formula, space group, case, observed, theory, remark, VBM depth below vacuum [eV]
Li2H6PtO6, P-3, "sheet, 2 layers", -, HSEsol, -, 5.58
ZnMoF6, -, two-dimensional crystal, -, HSE06 hybrid DFT, -, 7.81
Cd2OSe, Cmc21, "(110) slab, 10.8 Å thin film", -, N12, "doubtful: the cells may differ in a second way, such as a distortion that only some of them made, so their differences needn't come from the stated change", 5.30
FeSeO4, Pmn21, "(100) surface, 11.9 Å film", -, HSE06 hybrid DFT, not the ground state, 7.17
Pb2O3 (dilead trioxide), -, "(001)-oriented slab, ca. 9 Å thick, outermost lead exchanged for silicon", -, HSE06 hybrid DFT, -, 6.08
Hf3Zr2S9Te, Cm, "two-dimensional crystal, 1L", -, rVV10, -, 5.37
K2AgVS4, Fddd, "(010) slab, 6.4 Å thin film", -, DFT (PBEsol), -, 4.70
Cs2LiIrBr6, P-3m1, "(11-20) surface, 7.4 Å film", -, r2SCAN meta-GGA, -, 5.44
ordered Ga2Se1.5Te1.5, Cm, "(010) slab, 8.1 Å thin film", -, r2SCAN+rVV10, -, 5.73
α-PbO2-type SnO2, Pbcn, "(110) surface, 3.7 Å film", SnO2 (P42/mnm): ionisation energy = 7.9 eV, DFT-LDA, -, 7.98
Cd2ZnSSe2, Cmc21, "(110) slab, 12.4 Å thin film", -, r2SCAN meta-GGA, -, 5.75
MgPb4Se5, C2/m, "(100) slab, 18.3 Å thin film", -, HSE06 hybrid DFT, -, 4.67
Pt2SSe2Te, P21, "two-dimensional crystal, 1L", -, mTASK, doubtful, 5.66
CuBSSe, Cc, "(010) slab, 14.4 Å thin film", -, r2SCAN+SOC, -, 5.28
ordered Sn0.8Ge0.2Te, I4, "(100) slab, 19.7 Å thin film", -, HSE12, -, 4.57
BaMgO2, Pnma, "(001) slab, 12.0 Å thin film", -, r2SCAN meta-GGA, -, 4.89
HgAsP, -, "(11-20) film, about 9 Å thick (on the ordered crystal's own axes), with N for the outermost P", -, HSE06 hybrid DFT, -, 5.11
KTiS2, R3m, "(11-20) slab, 7.1 Å thin film", -, HSE06 hybrid DFT, -, 2.57
Cd2HgS3, P3m1, "(11-20) slab, 6.2 Å thin film", -, DFT (PBEsol), -, 5.74
AgSbSe, Pnma, "(010) slab, 4.3 Å thin film", -, DFT-LDA, -, 5.12
Ruddlesden-Popper distrontium titanate, -, "(100) slab, 9.7 Å thin film", -, MS-B86bl, -, 3.72
PtSiS, Pca21, "(100) slab, 5.8 Å thin film", -, r2SCAN meta-GGA, -, 6.04
TlFeBr3, Pnma, "(001) slab, 15.1 Å thin film", -, r2SCAN meta-GGA, -, 4.96
TiSiO4, P21/c, "(010) surface, 8.8 Å film", -, LDA+U, -, 7.89